Calculations on PuCaLi2S4 (space group I-4m2) with r2SCAN yield a CBM effective mass of 17.00 m₀.

Calculations on Cu3BaS3 (space group Pm-3n) with r2SCAN yield a Ba 5p orbital occupancy per atom of 6.0, a mean energy of the filled barium 5p states measured from the Fermi level of -14.10 eV, a Cu 3d orbital occupancy per atom of 9.7, a mean energy of the filled copper 3d states measured from the Fermi level of -2.73 eV, a S 3p orbital occupancy per atom of 5.1 and a mean energy of the filled sulfur 3p states measured from the Fermi level of -4.15 eV.

With r2SCAN, we obtain for ZnCuCoTi (space group F-43m) an average volume per atom of 12.9 Å³ per atom.

With HSE06, we obtain for LaLiOS (space group P4/nmm) a calculated minimum direct energy gap of 4.17 eV and a calculated band-gap energy (incl. SOC) of 4.12 eV.

With r2SCAN, we obtain for Cu8Ge3 (space group C2/m) a C44 of 29.9 GPa, a C55 of 42.2 GPa, a C66 of 54.2 GPa, a C15 of -19.1 GPa, a C25 of 3.3 GPa and a C35 of 2.1 GPa.

With r2SCAN, we obtain for Al3Ir4Mn (space group I4/mmm) an avg. Bader charge (Mn) of 0.97 e, an avg. Bader charge (Ir) of -1.94 e and an avg. Bader charge (Al) of 2.26 e.

Calculations on ZnMnHfS4 (space group Imma) with r2SCAN yield a Zn 3d orbital occupancy per atom of 10, a mean energy of the filled zinc 3d states measured from the Fermi level of -7.39 eV, a Mn 3d orbital occupancy per atom of 5.3, a mean energy of the filled manganese 3d states measured from the Fermi level of -2.98 eV, a Hf 5d orbital occupancy per atom of 2.5 and a S 3p orbital occupancy per atom of 4.9.

With r2SCAN, we obtain for SrB4Se7 (space group Pmn21) an electron density-of-states effective mass of 1.4 m₀, an electron effective density of states (Nc) at 300 K of 4.4e+19 per cm³, an E_CB2 − E_CB1 of 0.00 eV, an effective mass of holes of 1.6 m₀, a hole density-of-states effective mass of 3.7 m₀ and an effective density of states in the valence band at 300 K of 1.8e+20 per cm³.

With r2SCAN, we obtain for SnInLa4N (space group Cmcm) a ρλ product along the least favorable axis of 62.8 ×10⁻¹⁶ Ω m².

With r2SCAN, we obtain for PtCo2W (space group I-4m2) a wavelength at the reflectance minimum of 610 nm and a reflectance R(λ_dip) of 55 %.

Calculations on Zr2Hf3P2 (space group C2/m) with r2SCAN yield a C44 of 101 GPa, a C55 of 64.2 GPa, a C66 of 74.5 GPa, a C15 of -7.0 GPa, a C25 of 3.8 GPa and a C35 of 4.8 GPa.

With r2SCAN, we obtain for YbPdGe (space group Imm2) an average volume per atom of 19.2 Å³ per atom.